Simulation summary

Calculations on the conversion of the SiCl2OC(CH3)(CHC(CH3)(O)) adsorbate to acetylacetonate and SiCl2 adspecies at the Si-terminated (111) face of CoSi2 (acac: acetylacetonate) with harmonic transition-state theory on rev-vdW-DF2 (remark: this method missed its lab check on barriers) yield a log10 k_f(200 °C) in s⁻¹ of 7.9, a log10 k_f(300 °C) in s⁻¹ of 9.1, a log10 k_f(400 °C) in s⁻¹ of 10.0 and a common logarithm of the rate constant of the back reaction in s⁻¹ per site, at 300 °C and unit coverages of 11.4.

With harmonic transition-state theory on RPBE//rev-vdW-DF2, we obtain for the step Ni(CH3N(CH3)CH2C(CH3)O)* → Ni* + CH3N(CH3)CH2C(CH3)O* on the Al/Ni-terminated NiAl(110) surface a log10 k_f(200 °C) in s⁻¹ of -4.0, a log10 k_f(300 °C) in s⁻¹ of -1.3, a log10 k_f(400 °C) in s⁻¹ of 0.6 and a common logarithm of the rate constant of the back reaction in s⁻¹ per site, at 300 °C and unit coverages of 6.9.